DFT-r2SCAN predicts that the (001) Sc3Se2Si surface in Immm, no. 71 (11.5 Å film) has a nearest-neighbor distance averaged over all atoms of 2.666 Å, a slab thickness between the outermost nuclei of 9.944 Å and a shortest nearest-neighbor distance of 2.561 Å. r²SCAN+rVV10 predicts that the point defect Sb(Mo) in MoS3TaTe in P2/m, no. 10 (1 in 4) has a density of electronic states g(E) within roughly 0.4 eV on either side of the Fermi level of 0.420 states/eV per atom. DFT-r2SCAN gives the (110) silver metaborate surface in I-42d, no. 122 (8.2 Å film) a nearest-neighbor distance averaged over all atoms of 1.664 Å, a slab thickness between the outermost nuclei of 7.503 Å and a shortest nearest-neighbor distance of 1.340 Å. DFT-r2SCAN gives the (100) CaGe2PdPt surface in P4/nmm, no. 129 (4.3 Å film) a calculated band gap of 0.0 eV. DFT-PBEsol predicts that AsNOTh2 in P2/m, no. 10 has a hole effective mass mh* harmonically averaged over directions of 0.770 m_0, an isotropic shear modulus μ (Hill approximation) of 73.50 GPa, a Hill-averaged Young's modulus of 187.3 GPa, a Poisson's ratio νH in the Hill approximation of 0.274, a speed of sound (longitudinal, polycrystalline) of 4.923 km/s and an aggregate shear-wave velocity VS of 2.745 km/s. DFT-r2SCAN gives a neutral Sn-on-S antisite (next to 3 Ge and 3 Sn) in SnGe2SSe2 in P3m1 (36-atom cell, from the pure elements) a formation energy E_f of 1.7 eV. DFT-PBEsol predicts that F6SrZn2 in P-31m, no. 162 has a formation energy from the elements of -2.9 eV/atom. r²SCAN+SOC predicts that the neutral point defect V(Zn) in HfSc2Zn6 in P6/mmm, no. 191 (27-atom cell) has a density of electronic states g(E) within roughly 0.4 eV on either side of the Fermi level of 0.645 states/eV per atom.